| formula | symmetry | system | theory | remark | result |
|---|---|---|---|---|---|
| amorphous InGaZnO4 | - | Ga atom (bonded to 4 O; 3.18 Å from the defect) at an O vacancy (charge +2; the missing O was bonded to 3 In; nearest metals In at 2.1 Å, In at 2.2 Å, In at 2.4 Å, Ga at 3.2 Å and In at 3.3 Å) | r2SCAN meta-GGA | not checked against measurements; a learned potential made the glass; without the cell's charged background, about 0.2 eV higher per unit of positive charge; with the core hole its sign may differ | initial-state Ga 1s binding-energy shift (relative to its element's mean in the defect-free film) 0.06 eV; initial-state Ga 1s binding-energy shift (relative to the same atom without the defect) 0.18 eV |
| pristine Au(111) | - | ordered monolayer of the sulfonic acid C18H38O3S (R-SO3H → RSO3* + ½ H2, R = octadecyl), 4.58 molecules per square nanometre, with 1 in the computational cell | rev-vdW-DF2 | this kind of calculation missed its lab check; such tilts were far too large; without the herringbone reconstruction | tilt of the tails from the surface normal 39 degrees |
| the reactant complex of the gas-phase ligand exchange Sn(N(CH3)2)4 + SiH2Cl2 → Sn(N(CH3)2)3Cl + SiH2ClN(CH3)2 | - | singlet | ωB97X-D3(BJ) | - | Si-N distance (bond that the reaction forms) 2.22 Å; Si-N Mayer bond order (bond that the reaction forms) 0.40 |
| an As vacancy near the interface of pseudomorphic In0.5Al0.5As on In0.5Ga0.5As(001) | - | 6.6 Å into the In0.5Ga0.5As from interface 1, at a site bonded to 2 Ga + 2 In | r2SCAN meta-GGA | one site in one model; one charge is only metastable; the same calculation in HSE06 missed its lab check | transition level above valence band of In0.5Ga0.5As (+3/+1) -0.52 eV; transition level above valence band of In0.5Ga0.5As (+1/0) 0.51 eV |
| the reaction SiH2Cl2* → SiH2Cl* + Cl* on Si-terminated TaSi2(10-12) precovered with 3.9 N(CH3)2 per nm² | - | 1.53 nm² cell | harmonic transition-state theory on r²SCAN+rVV10//rev-vdW-DF2 | the same calculation in rev-vdW-DF2 missed its lab check on clean surfaces' barriers; an adsorbed state may be short-lived; it may split as it lands; the layer rearranges into a higher form than its reference, and a lower one may exist; further bonds break past the saddle | log10 of the forward rate constant in s⁻¹ (200 °C) 1.7; log10 of the forward rate constant in s⁻¹ (300 °C) 3.3; log10 of the forward rate constant in s⁻¹ (400 °C) 4.5 |
| hydroxyl-terminated α-Al<sub>2</sub>O<sub>3</sub>(0001) at a bridging OH coverage of 15.3 nm⁻² | - | surface Al atom (bonded to 5 O; 1.4 Å below the adsorbate-free surface's top heavy atom) beside intact adsorbed NbCl5, θ = 0.73 nm⁻² | r²SCAN ΔSCF on r²SCAN+rVV10 geometries | its lab check passed, but had no case like this; its calibration, in a metal, may not carry over; a bond of the surface opens | core-level Al 2p3/2 binding energy (from the vacuum level of the adsorbate-free surface, calibrated to one measured line) 77.95 eV |
| trisilylamine adsorbed on fluorinated anatase TiO2(101), with 5.2 terminal F and 5.2 bridging F per nm² | - | associative (non-dissociative) adsorption at 0.86 nm⁻² | HSE06-D3//r²SCAN+rVV10 | not checked against measurements; the gap nearly closes, so it's sensitive to the cell and method; at best metastable, as a reacted form is lower in r2SCAN+rVV10 | adsorption energy (negative if bound) -0.59 eV |
| gaseous SH(NMe2) | - | name: (dimethylamido)hydridosulfur | binary-encounter-Bethe (BEB) theory on G0W0 levels//ωB97X-D3(BJ) | this method missed its lab check | peak total electron-impact ionization cross section 12.6 Å² |
| ZrF* → Zr* + F* step on ZrSi<sub>2</sub>(021) terminated by Si (axes c < a < b) | - | - | rev-vdW-DF2 | this method puts whole depositions too far uphill | reaction energy (each species adsorbed separately) 0.88 eV |
| amorphous mixed oxide of indium, gallium and zinc in the atomic proportions 4:2:3 | - | O atom (bonded to 2 In and 1 Ga; 2.55 Å from the defect) at an O vacancy holding one H (charge -1; as H on metal; the missing O was bonded to 2 In and 1 Ga; nearest metals In at 1.8 Å, In at 1.8 Å, Ga at 2.1 Å, In at 3.1 Å and Ga at 3.2 Å) | r2SCAN meta-GGA | such values missed their lab check; a learned potential made the glass; it may ionize in a larger cell; metals trap two of the electrons, and in HSE06 such forms are almost never as stable as charge +1 | quadrupole coupling C_Q of ¹⁷O 4.13 MHz; field-gradient asymmetry η 0.45 |
| [Co(H<sub>2</sub>O)<sub>6</sub>]²⁺ + C<sub>7</sub>H<sub>4</sub>O<sub>3</sub>²⁻ = [Co(C<sub>7</sub>H<sub>4</sub>O<sub>3</sub>)(H<sub>2</sub>O)<sub>4</sub>] + 2 H<sub>2</sub>O (aqueous) | - | ligand, in any protonation state: salicylate | PBE0-D3(BJ)/SMD//B3LYP-D4 with 12 explicit outer waters | the same calculation in ωB97M-V/SMD missed its lab check; the method's mean absolute error on like measurements is 3.3 log units | log10 of the binding constant at 25 °C 11.4 |
| niobium phosphide (NbP) | I4<sub>1</sub>md, No. 109 | freestanding (112) thin film (t = 0.66 nm), 6 atomic layers thick, different top and bottom surfaces, ordered adsorption of F (3.4 atoms/nm²) on the Nb-terminated top only, conduction along [1-10] at 300 K | r2SCAN meta-GGA | not checked against measurements; magnetic here, unlike the bulk, perhaps spuriously; functionals differ widely on its moments; another spin state competes | ballistic conductance per width (Fermi level shifted by -0.2 eV) 1.60 G₀/nm; ballistic conductance per width (Fermi level shifted by -0.1 eV) 1.92 G₀/nm; ballistic conductance per width (Fermi level shifted by +0.1 eV) 2.55 G₀/nm; ballistic conductance per width (Fermi level shifted by +0.2 eV) 2.69 G₀/nm |
| 4H-SiC | P63mc | Rh on C's site, 4H polytype, quasi-cubic (k) C site, charge -1, Rh relaxed off the site, no free-carrier scattering, 1e20 defects/cm³ | r²SCAN + T-matrix and Boltzmann transport | this method missed its lab check on dopants that give free carriers | mean phonon-defect scattering rate from the mass change alone (2 THz) 0.94 ns⁻¹; mean phonon-defect scattering rate from the mass change alone (3 THz) 6.9 ns⁻¹; mean phonon-defect scattering rate from the mass change alone (4 THz) 43 ns⁻¹; mean phonon-defect scattering rate from the mass change alone (6 THz) 370 ns⁻¹; mean phonon-defect scattering rate from the mass change alone (8 THz) 89 ns⁻¹; mean phonon-defect scattering rate from the mass change alone (12 THz) 74 ns⁻¹ |
| reaction CH<sub>2</sub>CC* → CHCC* + H* on Al-terminated D023-ZrAl<sub>3</sub>(110) | - | - | rev-vdW-DF2 | not checked against measurements | reaction energy (each species adsorbed separately) 0.05 eV |
| the aqueous cleavage of the Ge-Si bond of Ge(OH)F2-SiH3 (a cluster model of SiGe) by F⁻ | - | 3 further explicit waters, etchant at 1 mol/L, associative path | PBE0-D3(BJ)/SMD//B3LYP-D4 | this method missed its lab check | Gibbs energy of the reactant complex relative to the separated reactants (25 °C) 21.7 kJ/mol; Gibbs energy of the intermediate relative to the separated reactants (adduct, 25 °C) 1.4 kJ/mol; Gibbs energy of the second transition state relative to the separated reactants (Ge-O forms, Ge-Si breaks and H transfer, 25 °C) 150.1 kJ/mol; Gibbs energy of the product complex relative to the separated reactants (25 °C) -11.7 kJ/mol |
| Co atom inserted into amorphous Hf<sub>2</sub>Si<sub>2</sub>O<sub>5</sub>N<sub>2</sub> | - | q = 0, average of the lowest-energy sites of the cells | r²SCAN+rVV10 on r²SCAN geometries | not checked against measurements; a learned potential made the glass | solution energy (against bulk Co) 1.75 eV; solution energy (against a free Co atom) -3.14 eV |